{"formula": "4H-SiC", "case": "substitutional Sr on the Si site (SrSi), 4H polytype, quasicubic silicon site, -2 charge state, defect density 1 × 10²⁰ cm⁻³, without phonon-electron scattering, orientational average", "xc": "r²SCAN + T-matrix and Boltzmann transport", "remark": "this method missed its lab check on dopants that give free carriers; may not be converged in the phonon mesh", "lattice thermal conductivity at room temperature with defect scattering from the mass difference only [W/m-K]": 203}
{"formula": "gas-phase ion-pair formation e⁻ + V(OMe)3 → V(OMe)2⁺ + OCH3⁻ + e⁻", "xc": "PBE0-D3(BJ)//ωB97X-D3(BJ)", "remark": "not checked against measurements", "thermodynamic threshold (T = 0 K) [eV]": 8.96}
{"formula": "one Ru atom filling a single Ti vacancy 4.7 Å beneath the Si-terminated (111) facet of TiSi₂ (C54)", "case": "c > b > a cell setting", "xc": "rev-vdW-DF2", "remark": "this method missed its lab check on pure metals; the clean surface is partly reconstructed", "substitution energy of Ru for Ti relative to bulk Ru and bulk Ti [eV]": 0.73}
{"formula": "amorphous InGaZnO₄ cooled from the melt at 3 K/ps", "case": "O atom (bonded to 1 In, 1 Ga and 1 Zn; 2.86 Å from the defect) at an O vacancy holding one H (charge -1; as H on metal; the missing O was bonded to 1 In, 1 Ga and 2 Zn; nearest metals Ga at 1.7 Å, Zn at 1.9 Å, In at 2.4 Å, Zn at 2.5 Å and Ga at 3.5 Å)", "xc": "r2SCAN", "remark": "not checked against measurements; a learned potential made the glass; it may ionize in a larger cell; metals trap two of the electrons, and in HSE06 such forms are almost never as stable as charge +1; without the cell's charged background, about 0.2 eV higher per unit of positive charge; with the core hole its sign may differ", "initial-state O 1s core-level binding energy shift relative to the O average in the defect-free film [eV]": -0.65, "defect-induced initial-state shift in the O 1s binding energy of the same atom [eV]": -0.42}
{"formula": "3-hexyne adsorbed on Si(100)-(2×1), with one H on each dimer atom", "case": "coverage 0.85 per nm², intact", "xc": "ωB97M-V//r²SCAN+rVV10", "remark": "not checked against measurements; at best metastable, as a reacted form is lower in r2SCAN+rVV10", "adsorbate binding energy Eb (more negative = stronger binding) [eV]": -0.45}
{"formula": "amorphous HfO2 with 6.7 OH per nm²", "case": "reaction [C6H6N]* + HfCp2Cl2 → Cl* + [C6H6N]Hf(C5H5)2Cl (HfCp2Cl2 = dichlorobis(cyclopentadienyl)hafnium) at a full inhibitor layer of aniline (bound by aniline + OH* → C6H6N* + H2O; 4.2 per nm²), 1.19 nm² cell, gas at 10 Pa", "xc": "transition-state theory on rev-vdW-DF2//r²SCAN+rVV10", "remark": "not checked against measurements; one patch of a glass that a learned potential made; with estimated vibrations", "log10(r_net / s⁻¹) per site at 150 °C, competing reactions neglected": -21.2, "log10(r_net / s⁻¹) per site at 250 °C, competing reactions neglected": -17.2, "log10(r_net / s⁻¹) per site at 350 °C, competing reactions neglected": -14.5}
{"formula": "freestanding (11-20)-oriented film of wurtzite GaN (P63mc, 7 cation layers thick)", "case": "clean surface", "xc": "r²SCAN+rVV10", "remark": "this method missed its lab check", "percent change in the distance between cation planes 1 and 2 with respect to the bulk (counting inward from each surface and averaging the two) [%]": -16.1, "percent change in the distance between cation planes 2 and 3 with respect to the bulk (counting inward from each surface and averaging the two) [%]": 3.9, "percent change in the distance between cation planes 3 and 4 with respect to the bulk (counting inward from each surface and averaging the two) [%]": -0.9}
{"formula": "amorphous Si₃N₄, surface groups: 4.3 NH₂/nm² + 4.3 NH/nm²", "case": "SiH3Cl adsorbed, cell footprint 1.16 nm²", "xc": "r²SCAN+rVV10", "remark": "not checked against measurements; one patch of a glass that a learned potential made; the slab has a lower form", "adsorption energy of the intact molecule, negative when bound [eV]": -0.85}
{"formula": "model 2 of the SiO₂/Si₃N₄ interface", "case": "mean line of the regular Si atoms inside the amorphous Si3N4 in a stack", "xc": "HSE06 ΔSCF", "remark": "one small model of the interface", "energy of the Si 2p core level below the valence band maximum (VBM) of amorphous Si₃N₄, calibrated to a single measured line [eV]": 100.48}
{"formula": "the gas-phase dissociation S(OH)(OiPr) → S(OH) + OiPr", "xc": "CCSD(T)//ωB97X-D3(BJ)", "remark": "not checked against measurements", "BDE(0 K) [eV]": 2.86}
{"formula": "Mo(110)-(2×1)-O (θ = 1/2, 3-fold hollow sites)", "case": "C atom (bonded to 3 H and O; C-O 1.45 Å; one of 2 alike) of intact adsorbed Hf(OMe)4, adsorbate coverage of 0.89 per nm²", "xc": "r²SCAN ΔSCF on r²SCAN+rVV10 geometries", "remark": "its lab check passed, but had no case like this", "Fermi-referenced C 1s XPS binding energy calibrated to a single measured peak [eV]": 285.82}
{"formula": "amorphous SiO₂ film surface with an areal OH density of 4.1/nm²", "case": "reaction O-H* + Ru(EtCp)2 → O-Ru(EtCp)* + EtCpH (Ru(EtCp)2 = bis(ethylcyclopentadienyl)ruthenium) at a full inhibitor layer of butanoic acid (bound by nPrCOOH + OH* → C4H7O2* + H2O; 3.4 per nm²), less one molecule per cell,, cell footprint 1.45 nm²", "xc": "rev-vdW-DF2//r²SCAN+rVV10", "remark": "not checked against measurements; one patch of a glass that a learned potential made; the separated products may be too high; the slab has a lower form", "overall energy change of reaction from isolated reactants to isolated products [eV]": 1.65}
{"formula": "Ru(0001), with a quarter layer of O in hcp hollows (2×2)", "case": "surface O atom (bonded to Ru, and to Si of the adsorbate; 0.9 Å above the adsorbate-free surface's top heavy atom) beside reacted SiH3(NiPr2) (split into C6H14NSi (on O and Ru) and 3 × H (on Ru)), coverage 0.99 per nm²", "xc": "r²SCAN+rVV10", "remark": "other products may be lower", "oxygen–ruthenium bond length [Å]": 2.08, "O–Si bond length to the adsorbate [Å]": 1.61}
{"formula": "gaseous Zn(C2H5)Br", "xc": "PBE0-D3(BJ)", "Zn–Br distance, centre to ligand [Å]": 2.229, "Zn–C distance, centre to ligand [Å]": 1.929, "Knizia IAO charge on the central Zn atom [e]": 1.18, "net Bader charge on the Zn center [e]": 0.86}
{"formula": "GaAs", "sg": "F-43m", "case": "substitutional Sn on the Ga site at the (111) intrinsic stacking fault, +1 charge state, referenced to the corresponding bulk site on the energetically favored side of the polar fault", "xc": "HSE06 on r²SCAN geometries (VASP)", "remark": "not checked against measurements; uncertain by about 0.005 eV from the potential step across the fault", "E_seg (hexagonal stacking, 0.4 Å from the fault midplane toward the cation face) [eV]": -0.032, "relative energy of the site in a hexagonally stacked layer 2.9 Å from the fault centre towards the anion-terminated face [eV]": -0.017}
{"formula": "MgAu2Ga", "sg": "P63/mmc", "case": "r2SCAN structure", "xc": "HSE06 + Boltzmann transport with a constant mean free path", "remark": "not checked against measurements", "orbital MR (B ⊥ I, Bλ = 100 T nm, three-axis average) [%]": 1.8, "orbital MR (B ⊥ I, Bλ = 1000 T nm, three-axis average) [%]": 42, "orbital magnetoresistance with field parallel to current (average of three axes, B times mean free path = 100 T nm) [%]": 0.70, "orbital magnetoresistance with field parallel to current (average of three axes, B times mean free path = 1000 T nm) [%]": 13}
{"formula": "MgO", "case": "K interstitial (Kᵢ), using elemental reference phases for the atomic chemical potentials", "xc": "rev-vdW-DF2 with HSE06 band edges", "remark": "a lower state may be missing; not checked against measurements", "formation energy ΔEf with the Fermi level at the center of the bandgap [eV]": 9.71, "q minimizing the formation energy E_f(q) at EF = Eg/2 above the VBM [e]": 1}
{"formula": "AlN(10-10) passivated with NH₂ on Al and H on N, one on each top-layer atom", "case": "reaction N-AlEt2* + H → N-AlEt* + C2H6 (ligand's removal by a hydrogen atom; following N-H* + AlEt3 → N-AlEt2* + C2H6; the grafted Al is bonded to one N and one NH2 of the surface), cell cross-section 0.93 nm² parallel to the surface", "xc": "transition-state theory on r²SCAN+rVV10", "remark": "not checked against measurements", "log10 k (s⁻¹) for barrier crossing from the adsorbed state, 300 °C": 6.3}
{"formula": "bare α-Al2O3(0001)", "case": "ordered monolayer of the thiol C2H6S (R-SH → RS* + H*, R = ethyl, H* on a surface anion), 5.11 molecules per nm², 1 per cell", "xc": "rev-vdW-DF2", "mean count of surface attachment bonds [per molecule]": 1, "bond length between the molecule's anchoring S atom and the substrate Al [Å]": 2.22}
{"formula": "ZnO", "case": "vacant O site (VO), charge +1, spin 1/2, about C3v symmetry, nucleus: O with 4 Zn at 1.94 to 1.99 Å, 1.94 Å from the atom with the most spin, mean of 3 alike", "xc": "r²SCAN on HSE06 geometries", "remark": "this charge is never the stable one", "quadrupolar coupling constant χ of oxygen-17 [MHz]": -0.75, "Voronoi spin population of the atom [electrons]": 0.026}
{"formula": "scission of surface-bound Co(CO)₃(NO) into surface-bound Co(CO)₂(NO) and CO on Co(0001)", "xc": "rev-vdW-DF2", "remark": "this method missed its lab check; a ligand is bound by another atom than usual; it probably has a faster way to split; no saddle, as the path falls straight to the products", "top of the proposed energy profile, referenced to the adsorbed reactant [eV]": 0.20}
{"formula": "wurtzite AlN with Ca on 8.33% of the cation sites and Sn on 8.33% of the cation sites", "case": "stress-free, one quasi-random Al40Ca4Sn4N48 cell", "xc": "r²SCAN+rVV10", "cell volume per cation [Å3]": 22.43, "c-to-a ratio": 1.596, "mean dimensionless internal parameter, u": 0.3830}
{"formula": "the Σ29 (730)[001] symmetric tilt grain boundary in bcc W", "xc": "r²SCAN + Landauer transport", "remark": "this method missed its lab check; may not be converged", "RA product [fΩ m²]": 1.79, "mean electron reflectance [%]": 60.6, "Landauer conductance divided by cross-sectional area [×10¹⁵ S/m²]": 0.3385}
{"formula": "elementary step CH₃CH(C)NCHCNCCH₂* + O* → CH₃CH(C)NCHCNCCH* + OH* on Ni(111)", "xc": "RPBE//rev-vdW-DF2", "activation barrier with respect to the separately adsorbed reactants [eV]": 0.99}
{"formula": "reactant complex of the gas-phase reaction Si(CH3)3(N(CH3)2) + C6H5OH → Si(CH3)3(OC6H5) + HN(CH3)2", "case": "singlet; second reactant: a molecular model of a phenolic hydroxyl; surface modeled: an oxidised carbon mask, or a resist", "xc": "r²SCAN-D4//ωB97X-D3(BJ)", "remark": "not checked against measurements", "ΔH(298 K) relative to separated reactants [kJ/mol]": -41.7}
{"formula": "melt-quenched TaN film of about 15 Å thickness between two fcc Cu(111) crystals", "case": "lowest-E of 3 small samples, bottom → top, close-packed rows ∥, leads aligned", "xc": "RPBE", "remark": "the same calculation in r2SCAN missed its lab check; a learned potential made the glass", "rigid work of separation at the weakest rigid cut [J/m^2]": 2.03, "relaxed W_sep, weakest rigid-cut plane [J/m^2]": 1.93, "unrelaxed Wad, lower Cu/TaN [J/m^2]": 2.85, "unrelaxed separation work between the TaN and the overlying Cu [J/m^2]": 2.77}
{"formula": "surface decomposition of CH₃CHCH₃* to CH₃CHCH₂* + H* on the Al termination of Al₃Ti(110)", "xc": "RPBE//rev-vdW-DF2", "remark": "not checked against measurements", "reaction energy with each species adsorbed separately [eV]": 0.85}
{"formula": "orthorhombic antipolar ZrO₂ (space group No. 61, Pbca) containing barium on 3.12% of its cation sites and charge-balancing oxygen vacancies on 1.56% of its O sites", "case": "epitaxial constraint: polar phase (111), biaxial strain -2%, orientation of lowest energy for this phase, 1 SQS, Zr₃₁BaO₆₃", "xc": "HSE06 on r²SCAN+rVV10 geometries", "remark": "not checked against measurements", "energy referenced to the polar Pca21 film [meV per formula unit]": -21.6}
{"formula": "a-InGaZnO (In:Ga:Zn = 10:1:1)", "case": "105 O atoms, no defects, quench #1", "xc": "r2SCAN", "remark": "not checked against measurements; a learned potential made the glass", "mean initial-state ΔEB(O 1s) for the 36 sites with O–In coordination number 4 (zero at the mean of all O sites) [eV]": 0.03}
{"formula": "amorphous TiO2 with 4.1 OH per nm²", "case": "MoCl5 adsorbed on a full inhibitor layer of trimethoxy(propyl)silane (bound by Si(nPr)(OMe)3 + H* → SiC5H13O2* + CH4O; 2.0 per nm²), less one molecule per cell,, 1.46 nm² cell, gas at 10 Pa", "xc": "transition-state theory on r²SCAN+rVV10", "remark": "not checked against measurements; one patch of a glass that a learned potential made; with estimated vibrations", "log10(θ) at adsorption-desorption equilibrium for the intact molecule, 400 °C, reactions ignored": -2.9}
{"formula": "abstraction reaction AlH(CH₃)₂ + NH₂ → AlH(CH₂)(CH₃) + NH₃ in the gas phase", "xc": "CCSD(T)//ωB97X-D3(BJ)", "remark": "the same calculation in ωB97M-V missed its lab check on activation energies", "doublet TS enthalpy relative to isolated reactants (T = 298 K) [kJ/mol]": -32.1}
{"formula": "O-vacancy complex with 2 N in place of 2 neighboring O, near the interface between amorphous Al₂O₃ and the amorphous InGaZnO₄ beneath it", "case": "d_int = 0.6 Å (in a-Al₂O₃, from interface #1)", "xc": "r2SCAN", "remark": "one site in one model; shallow levels aren't counted; a nearby site is lower; a lower state of another sort isn't counted; the defect moves or rebonds away from this site; includes a wider rearrangement of the stack", "q(EF = E_VBM), a-InGaZnO₄ [e]": 4, "thermodynamically stable charge state for EF at the a-InGaZnO₄ CBM [e]": 0.00}